Calculated properties

Formula & Symmetry & Theory & Result \\
\hline
La$_{12}$SnSi$_6$ & Im$\bar{3}$, no. 204 & r²SCAN & mean Bader basin volume (La) 29.4 Å³; mean Bader basin volume (Sn) 49.8 Å³; mean Bader basin volume (Si) 28.8 Å³ \\
Ca$_3$Mg$_2$Au$_2$P$_4$ & P$\bar{3}$m1, no. 164 & r²SCAN & mean Bader basin volume (Ca) 13.7 Å³; mean Bader basin volume (Mg) 6.5 Å³; mean Bader basin volume (Au) 25.1 Å³; mean Bader basin volume (P) 32.2 Å³ \\
CoAl$_2$ & P4/mmm, no. 123 & r²SCAN & mean Bader basin volume (Co) 26.6 Å³; mean Bader basin volume (Al) 8.6 Å³ \\
Nb3SBr6Cl & P3m1 & r2SCAN+rVV10 & mean Bader basin volume (Nb) 13.7 Å³; mean Bader basin volume (S) 24.5 Å³; mean Bader basin volume (Br) 30.1 Å³; mean Bader basin volume (Cl) 26.4 Å³ \\
Rb$_6$InAs$_3$ & P2$_1$/m, no. 11 & r2SCAN+rVV10 & mean Bader basin volume (Rb) 30.0 Å³; mean Bader basin volume (In) 28.9 Å³; mean Bader basin volume (As) 48.5 Å³ \\
KSr(BH$_4$)$_3$ & Pna2$_1$, no. 33 & r²SCAN & mean Bader basin volume (K) 22.7 Å³; mean Bader basin volume (Sr) 18.1 Å³; mean Bader basin volume (B) 3.8 Å³; mean Bader basin volume (H) 10.9 Å³ \\
Sc$_7$PS$_5$ & Cmcm, no. 63 & r²SCAN & mean Bader basin volume (Sc) 11.9 Å³; mean Bader basin volume (P) 30.2 Å³; mean Bader basin volume (S) 24.5 Å³ \\
SrCaPd2Sn4 & Amm2 & r²SCAN & mean Bader basin volume (Sr) 19.3 Å³; mean Bader basin volume (Ca) 15.2 Å³; mean Bader basin volume (Pd) 23.4 Å³; mean Bader basin volume (Sn) 28.2 Å³ \\
YPdP & Pnma, no. 62 & r²SCAN & mean Bader basin volume (Y) 14.3 Å³; mean Bader basin volume (Pd) 19.0 Å³; mean Bader basin volume (P) 20.6 Å³ \\
Na3Mg2NpSe6 & C2/m & r²SCAN & mean Bader basin volume (Na) 9.5 Å³; mean Bader basin volume (Mg) 6.2 Å³; mean Bader basin volume (Np) 19.2 Å³; mean Bader basin volume (Se) 37.4 Å³ \\
La$_2$Rh$_3$Bi$_5$ & Cmc2$_1$, no. 36 & r2SCAN+rVV10 & mean Bader basin volume (La) 22.6 Å³; mean Bader basin volume (Rh) 21.7 Å³; mean Bader basin volume (Bi) 26.7 Å³ \\
ZrTi$_2$Te & Cmcm, no. 63 & r²SCAN & mean Bader basin volume (Zr) 18.9 Å³; mean Bader basin volume (Ti) 15.9 Å³; mean Bader basin volume (Te) 29.1 Å³ \\
TiCu$_4$In & F$\bar{4}$3m, no. 216 & r²SCAN & mean Bader basin volume (Ti) 11.4 Å³; mean Bader basin volume (Cu) 13.3 Å³; mean Bader basin volume (In) 18.4 Å³ \\
NbPt$_{12}$Ga$_3$ & P4/mmm, no. 123 & r²SCAN & mean Bader basin volume (Nb) 11.2 Å³; mean Bader basin volume (Pt) 16.6 Å³; mean Bader basin volume (Ga) 10.5 Å³ \\
Sr2Rh2Cd & Immm & r²SCAN & mean Bader basin volume (Sr) 19.6 Å³; mean Bader basin volume (Rh) 27.9 Å³; mean Bader basin volume (Cd) 25.2 Å³ \\
TiO2 & Pnma & r²SCAN & mean Bader basin volume (Ti) 7.8 Å³; mean Bader basin volume (O) 17.5 Å³ \\
RbCuIrBr$_6$ & C2, no. 5 & r2SCAN+rVV10 & mean Bader basin volume (Rb) 29.3 Å³; mean Bader basin volume (Cu) 11.7 Å³; mean Bader basin volume (Ir) 16.2 Å³; mean Bader basin volume (Br) 33.9 Å³ \\
NiPdPtAu & P4mm, no. 99 & r²SCAN & mean Bader basin volume (Ni) 10.0 Å³; mean Bader basin volume (Pd) 15.2 Å³; mean Bader basin volume (Pt) 16.6 Å³; mean Bader basin volume (Au) 16.9 Å³ \\
C$_4$H$_6$N$_{10}$ & P2$_1$/c, no. 14 & r2SCAN+rVV10 & mean Bader basin volume (C) 4.9 Å³; mean Bader basin volume (H) 2.8 Å³; mean Bader basin volume (N) 13.9 Å³ \\
Sr$_3$Pd$_4$In$_7$ & C2/m, no. 12 & r²SCAN & mean Bader basin volume (Sr) 19.2 Å³; mean Bader basin volume (Pd) 25.6 Å³; mean Bader basin volume (In) 24.6 Å³ \\
FrK$_4$I$_5$ & Immm, no. 71 & r2SCAN+rVV10 & mean Bader basin volume (Fr) 44.6 Å³; mean Bader basin volume (K) 23.9 Å³; mean Bader basin volume (I) 64.2 Å³ \\
NiRh$_3$In$_4$ & I4/mmm, no. 139 & r²SCAN & mean Bader basin volume (Ni) 13.9 Å³; mean Bader basin volume (Rh) 18.1 Å³; mean Bader basin volume (In) 15.3 Å³ \\
FeSn4 & P4/mmm & r²SCAN & mean Bader basin volume (Fe) 14.3 Å³; mean Bader basin volume (Sn) 26.6 Å³ \\
YPt$_4$Ga & Cmcm, no. 63 & r²SCAN & mean Bader basin volume (Y) 13.7 Å³; mean Bader basin volume (Pt) 19.7 Å³; mean Bader basin volume (Ga) 10.8 Å³ \\
LaRh2SbAs & P4/nmm & r²SCAN & mean Bader basin volume (La) 21.6 Å³; mean Bader basin volume (Rh) 19.6 Å³; mean Bader basin volume (Sb) 22.7 Å³; mean Bader basin volume (As) 17.8 Å³ \\
Pd$_2$TeSe$_3$ & C2/m, no. 12 & r2SCAN+rVV10 & mean Bader basin volume (Pd) 16.5 Å³; mean Bader basin volume (Te) 25.2 Å³; mean Bader basin volume (Se) 22.6 Å³ \\
RbBe2AlF8 & R-3m & r²SCAN & mean Bader basin volume (Rb) 29.6 Å³; mean Bader basin volume (Be) 1.3 Å³; mean Bader basin volume (Al) 3.0 Å³; mean Bader basin volume (F) 16.1 Å³ \\
HfIrAl & Pnma, no. 62 & r²SCAN & mean Bader basin volume (Hf) 13.5 Å³; mean Bader basin volume (Ir) 30.9 Å³; mean Bader basin volume (Al) 6.6 Å³ \\
Ti$_2$Mo$_4$Ga$_3$C$_3$ & C2/c, no. 15 & r²SCAN & mean Bader basin volume (Ti) 9.4 Å³; mean Bader basin volume (Mo) 14.1 Å³; mean Bader basin volume (Ga) 17.9 Å³; mean Bader basin volume (C) 10.1 Å³ \\
Nb$_2$PtSe$_6$ & C2/m, no. 12 & r2SCAN+rVV10 & mean Bader basin volume (Pt) 17.4 Å³; mean Bader basin volume (Nb) 13.7 Å³; mean Bader basin volume (Se) 25.9 Å³ \\
Pd$_2$SnGe & Pmc2$_1$, no. 26 & r²SCAN & mean Bader basin volume (Pd) 18.2 Å³; mean Bader basin volume (Sn) 18.5 Å³; mean Bader basin volume (Ge) 16.7 Å³ \\
Ir$_2$VSi & P4/mmm, no. 123 & r²SCAN & mean Bader basin volume (Ir) 18.4 Å³; mean Bader basin volume (V) 10.0 Å³; mean Bader basin volume (Si) 7.0 Å³ \\